Calculated properties

r2SCAN+rVV10 predicts that an O vacancy near the interface of SiO2 on the polar faces of GaN (1.1 Å into the amorphous SiO2 from interface 2, the N face, (000-1), of GaN against SiO2, total charge 0, reaction: Si-Si + H2O → Si-OH + H-Si) (remark: one path at one site in one model; an end point may not be fully relaxed; the path dips below its end; not checked against measurements) has a final-state energy relative to the isolated neutral site and gas-phase H2O of -0.15 eV.